RPBE predicts that NaAgClBr [R3m] (+1.5% biaxial strain in the (0001) plane, other dimensions held) has an E_strain of 1.764 meV/atom and an avg. in-plane stress (+ = tension) of 0.667 GPa.
PET-OMAD-S (machine-learned potential) gives Sc₃AlN₄ [Cmmm, orthorhombic] (+0.8% biaxial strain in the (001) plane) a lowest zone-centre optic mode frequency (negative when imaginary) of 160.0 cm-1.
PBEsol gives TaNbRu₂ [P4/mmm, tetragonal] (+1.5% biaxial strain in the (100) plane) an electronic DOS in a window of about ±0.2 eV centered on the Fermi energy of 0.869 states/eV per atom and an avg. in-plane stress (+ = tension) of 6.542 GPa.
SCAN gives SnMoO5 [Pmn21] a computed energy gap of 0.92 eV.